Calculated properties

r2SCAN predicts that a (001)-oriented surface of Ca2MgO3 (calcium magnesium oxide) [Immm] (19.5 Å film) has a calculated lowest direct band-gap energy E_dir of 2.486 eV.

HSE06 gives the (11-20) surface of CaSnO3 [R-3] (11.0 Å film) a calculated lowest direct band-gap energy E_dir of 3.973 eV.

vdW-DF3-opt2 predicts that magnesium-site zinc (Zn_Mg) in Mg-Ag-Cu compound Mg2Ag5Cu [Pbam] (1 in 8) has an electronic DOS in a window of about ±0.4 eV centered on the Fermi energy of 0.289 states/eV per atom.

HSE06 gives Na3InSb2 (sodium indium antimonide) [P21/c] a heat of formation of -0.5 eV/atom.

PBEsol predicts that a slab model of the (010) surface of Ti3V2C5 (titanium vanadium carbide) (about 8 Å thick, with Cr for the outermost Ti) has a calculated Eg of 0.0 eV.

WC gives nickel-site rhenium (Re_Ni) in L10 FeNi [P4/mmm] (25% Re) (remark: doubtful) an electronic DOS in a window of about ±0.4 eV centered on the Fermi energy of 1.012 states/eV per atom, a spin polarization near EF of -14.78 %, a M_tot per cell of 8.964 μB and a largest single-site spin moment (m_max) of 2.069 μB.

PBEsol predicts that a neutral oxygen vacancy defect (Vac_O) (next to 1 Ga and 1 Si) in GaCuSiO4 [I212121] (28-atom cell, from the pure elements) has an energy of formation of 3.6 eV.

HISS predicts that the V-Ru compound V5Ru2 [C2/m] has an electronic DOS in a window of about ±0.2 eV centered on the Fermi energy of 0.397 states/eV per atom.

HSE06 predicts that Cr3AgO8 (chromium silver oxide) [P-1] has a calculated largest spacing between adjacent energy levels near the Fermi level of 2.517 eV, a calculated E_LUMO − E_HOMO of 2.517 eV and a largest single-site spin moment (m_max) of 2.539 μB.

PBEsol+DMFT gives rhombohedral double perovskite NiMnLa2O6 a maximum dynamically screened moment of a d shell in the paramagnetic state of 2.961 μB and a highest instantaneous on-site magnetic moment of the d electrons of 3.151 μB.

PBEsol gives platinum-site cobalt (Co_Pt) in Yb-Pt compound YbPt3 [Pm-3m] (1 in 24) a largest single-site spin moment (m_max) of 1.911 μB.

r2SCAN predicts that a neutral O vacancy in La6Al2O [Fm-3m] (36-atom cell) has an average displacement of first-nearest-neighbor atoms away from the defect site of -0.092 angstrom and a maximum host-atom displacement Δr_max of 0.092 angstrom.